DFT results

When V_Ga–3H near the a-Al₂O₃/a-InGa₃Zn₂O₈ interface (at a depth of 2.2 Å in amorphous InGa₃Zn₂O₈ from interface 1) is calculated with HSE06 (remark: one site in one model; includes a wider rearrangement of the stack; not checked against measurements), the energy released on binding 3 free H atoms at constant charge +2 is 13.75 eV, the energy released on binding 3 free H atoms at constant charge +1 is 12.72 eV, the energy released on binding 3 free H atoms at constant charge 0 is 13.24 eV, the E_bind(3 H) referenced to free atoms, positive for binding, at E_F = E_V of a-InGa₃Zn₂O₈ is 14.82 eV and the binding energy against dissociation into 3 free H atoms (positive = bound), at E_F = E_V + E_g/2 of amorphous InGa₃Zn₂O₈ is 13.24 eV.

When V_Ga–3H near the a-Al₂O₃/a-InGaZnO₄ interface (at a depth of 0.4 Å in amorphous InGaZnO₄ from interface 1) is calculated with HISS (remark: one site in one model; includes a wider rearrangement of the stack; not checked against measurements), the energy released on binding 3 free H atoms at constant charge +2 is 12.89 eV, the energy released on binding 3 free H atoms at constant charge +1 is 11.85 eV, the energy released on binding 3 free H atoms at constant charge 0 is 13.81 eV and the binding energy against dissociation into 3 free H atoms (positive = bound), at E_F = E_V + E_g/2 of amorphous InGaZnO₄ is 12.96 eV.